Computed values

Calculations on Sc2Te3 (space group P21/m) with HSE06 yield a calculated minimum vertical gap between the valence and conduction bands of 0.93 eV, a calculated E_g^SOC of 0.55 eV and a calculated spin-orbit-corrected direct band-gap energy of 0.64 eV. Calculations on Ti4MgLa3O12 (space group P1) with HSE06 yield a calculated minimum vertical gap between the valence and conduction bands of 1.63 eV. With HSE06, we obtain for K3Ce2ErS6 (space group C2/m) (remark: 4f levels left out) a calculated minimum vertical gap between the valence and conduction bands of 2.97 eV. Calculations on Mn2CaAs2 (space group I4/mmm) with r2SCAN yield a calculated minimum vertical gap between the valence and conduction bands of 0.87 eV. Calculations on C16H16Cl2N2O3 (space group P-1) with HSE06 yield a calculated minimum vertical gap between the valence and conduction bands of 3.60 eV and a calculated E_g^SOC of 3.57 eV. Calculations on Sn2PrBaS6 (space group Pmc21) with r2SCAN (remark: 4f levels left out) yield a calculated minimum vertical gap between the valence and conduction bands of 0.56 eV, a calculated E_g^SOC of 0.56 eV and a calculated spin-orbit-corrected direct band-gap energy of 0.56 eV. Calculations on HfLiRbS3 (space group Cmcm) with HSE06 yield a calculated minimum vertical gap between the valence and conduction bands of 2.66 eV, a calculated E_g^SOC of 2.48 eV and a calculated spin-orbit-corrected direct band-gap energy of 2.64 eV. Calculations on MgCm2VO6 (space group C2/m) with HSE06 yield a calculated minimum vertical gap between the valence and conduction bands of 2.66 eV and a calculated E_g^SOC of 2.65 eV. With HSE06, we obtain for CsHSeO4 (space group P21/c) a calculated minimum vertical gap between the valence and conduction bands of 5.97 eV and a calculated E_g^SOC of 5.97 eV. Calculations on C13H14FIN2 (space group P-1) with HSE06 yield a calculated minimum vertical gap between the valence and conduction bands of 4.19 eV, a calculated E_g^SOC of 4.16 eV and a calculated spin-orbit-corrected direct band-gap energy of 4.19 eV. With HSE06, we obtain for AcPbLiS3 (space group P21/m) a calculated minimum vertical gap between the valence and conduction bands of 2.84 eV, a calculated E_g^SOC of 2.54 eV and a calculated spin-orbit-corrected direct band-gap energy of 2.60 eV. With HSE06, we obtain for Nb3SI4Br3 (space group P3m1) a calculated minimum vertical gap between the valence and conduction bands of 1.52 eV, a calculated E_g^SOC of 1.38 eV and a calculated spin-orbit-corrected direct band-gap energy of 1.38 eV.